{"compound": "Ag₂Cu₂SO", "space_group": "No. 35", "method": "HSE06", "remark": "doubtful: it includes the strain energy of another functional's geometry", "enthalpy of mixing ΔH_mix from the P4̄3m end members Ag₄SO and Cu₄SO [meV atom⁻¹]": -13.26}